Computed values

Crystal, Case, Functional, Remark, Equilibrium charge state at EF = E_VBM of monolayer MoS2 [e], Thermodynamically stable charge state q at EF = Ec of monolayer MoS2 [e]
H interstitial near the amorphous Al2O3/monolayer MoS2 interface, "0.4 Å into the monolayer MoS2 from interface 2, bonded to 1 S at charge +1, bonded to 1 S at charge -1", r2SCAN+rVV10, one site in one model; shallow levels aren't counted, 1, -1